Calculated properties

optB86b-vdW run on HfGe2 (space group Cmcm), Bi substituting for Ge (6-fold site), 25% Bi finished: density of states N(E) averaged over approximately EF ± 0.4 eV = 0.458 states/eV per atom